First-principles data

formula & space group & theory & result \\
\hline
ordered In0.125Al0.875N & Cm & r2SCAN meta-GGA & second-order elastic constant C44 117 GPa; second-order elastic constant C55 108 GPa; second-order elastic constant C66 107 GPa; second-order elastic constant C15 1.1 GPa; second-order elastic constant C25 2.6 GPa; second-order elastic constant C35 1.1 GPa \\
In3AsSe3 & Cm & r2SCAN+rVV10 and r2SCAN & second-order elastic constant C11 63.5 GPa; second-order elastic constant C12 12.4 GPa; second-order elastic constant C13 17.6 GPa; second-order elastic constant C22 74.1 GPa; second-order elastic constant C23 23.3 GPa; second-order elastic constant C33 57.3 GPa \\
SrAg2SnS4 & I222 & r2SCAN meta-GGA & second-order elastic constant C11 100 GPa; second-order elastic constant C12 37.6 GPa; second-order elastic constant C13 32.5 GPa; second-order elastic constant C22 47.1 GPa; second-order elastic constant C23 29.1 GPa; second-order elastic constant C33 53.6 GPa \\
bismuth copper manganese oxide (Bi2CuMnO6) & C2 & r2SCAN+U and HSE06 & second-order elastic constant C11 188 GPa; second-order elastic constant C12 68.8 GPa; second-order elastic constant C13 85.6 GPa; second-order elastic constant C22 209 GPa; second-order elastic constant C23 90.6 GPa; second-order elastic constant C33 242 GPa \\
chromium zirconium oxide (Cr2ZrO8) & Pmn2_1 & r2SCAN meta-GGA & second-order elastic constant C44 52.4 GPa; second-order elastic constant C55 19.9 GPa; second-order elastic constant C66 8.3 GPa \\
calcium zinc oxide (Ca2ZnO3) & Cmc2_1 & r2SCAN meta-GGA & second-order elastic constant C44 59.4 GPa; second-order elastic constant C55 53.6 GPa; second-order elastic constant C66 15.1 GPa \\
orthorhombic SiP & - & r2SCAN+rVV10 and r2SCAN & second-order elastic constant C11 171 GPa; second-order elastic constant C12 24.6 GPa; second-order elastic constant C13 9.7 GPa; second-order elastic constant C22 130 GPa; second-order elastic constant C23 15.0 GPa; second-order elastic constant C33 26.0 GPa \\
magnesium mercury sulfide (MgHg2S3) & Imm2 & r2SCAN+rVV10 and r2SCAN & second-order elastic constant C11 88.6 GPa; second-order elastic constant C12 41.7 GPa; second-order elastic constant C13 56.7 GPa; second-order elastic constant C22 87.2 GPa; second-order elastic constant C23 54.8 GPa; second-order elastic constant C33 70.6 GPa \\
GeRuSe & Pmn21 & r2SCAN meta-GGA & second-order elastic constant C11 236 GPa; second-order elastic constant C12 88.6 GPa; second-order elastic constant C13 38.4 GPa; second-order elastic constant C22 271 GPa; second-order elastic constant C23 93.3 GPa; second-order elastic constant C33 316 GPa \\
CuAlTeSe & I2_12_12_1 & r2SCAN meta-GGA & second-order elastic constant C44 38.6 GPa; second-order elastic constant C55 39.2 GPa; second-order elastic constant C66 39.0 GPa \\
thallium mercury tin telluride (Tl2HgSnTe4) & I-42m & r2SCAN+rVV10 and r2SCAN & second-order elastic constant C11 39.6 GPa; second-order elastic constant C12 19.5 GPa; second-order elastic constant C13 17.4 GPa; second-order elastic constant C33 56.7 GPa; second-order elastic constant C44 15.8 GPa; second-order elastic constant C66 15.7 GPa \\
lanthanum molybdenum nitride (LaMoN3) & R3c & r2SCAN meta-GGA & second-order elastic constant C11 293 GPa; second-order elastic constant C12 144 GPa; second-order elastic constant C13 76.6 GPa; second-order elastic constant C33 220 GPa; second-order elastic constant C44 39.2 GPa; second-order elastic constant C14 35.7 GPa \\